Computed values

crystal & symmetry & case & method & remark & energy of formation [eV per atom] & measured \\
\hline
Mo$_3$WS$_8$ (molybdenum tungsten sulfide) & - & 2D sheet & DFT-PBE & - & -0.71 & - \\
Sc2GaAlO6 & Cm & - & DFT-PBE & - & -2.85 & - \\
NiAg3 & Cmmm & - & DFT-PBEsol & doubtful: it includes the strain energy of another functional's geometry & 0.20 & - \\
cubic Zn$_4$OsN$_4$ (zinc osmium nitride) & #215 & - & LAK & doubtful: it includes the strain energy of another functional's geometry & 0.42 & - \\
tetragonal Mg$_2$ScPO$_2$ & #139 & - & DFT (LDA) & doubtful: it includes the strain energy of another functional's geometry & -2.25 & - \\
Pd2Si & P-62m & - & DFT-r2SCAN & doubtful: it includes the strain energy of another functional's geometry & -0.68 & formation enthalpy = -240 kJ/mol (298 K) \\
trigonal Al$_2$AsSb & #156 & - & PBE+D3 & - & -0.29 & - \\
InTaO4 & P-4m2 & - & MACE-MPA-0 (machine-learned potential) & - & -2.38 & - \\
VReS2Se2 & P3m1, #156 & - & LAK & doubtful: it includes the strain energy of another functional's geometry & -0.47 & - \\
trigonal Al$_2$B$_4$N$_3$Sb$_3$ & #156 & - & DFT (LDA) & doubtful: it includes the strain energy of another functional's geometry & 0.24 & - \\
tetragonal MoRe$_2$O$_9$ (molybdenum rhenium oxide) & #123 & - & SCAN & doubtful: it includes the strain energy of another functional's geometry & -1.79 & - \\
tetragonal KCu$_4$Se$_3$ (potassium copper selenide) & #123 & - & PET-OMAD-S (machine-learned potential) & - & -0.35 & - \\